DFT results

Formula & Space group & Method & Density of states within about 0.2 eV of the Fermi level [states/eV per atom] \\
\hline
Mg3Y3RhAgAu & P-6 & DFT (LDA) & 0.854 \\